Computed values

Compound  Symmetry  System  Method  Remark  Result
SnTiHf  P63/mmc, #194  -  TM  doubtful: it includes the strain energy of another functional's geometry  energy of mixing from Ti2Sn and Hf2Sn in the P63/mmc structure 77.2 meV/atom
Hf2AsP  R3m, #160  point defect Sc_{Hf} (site 2 of 2), sublattice concentration 1/26  hybrid DFT (HSE06)  -  substitution energy -0.3 eV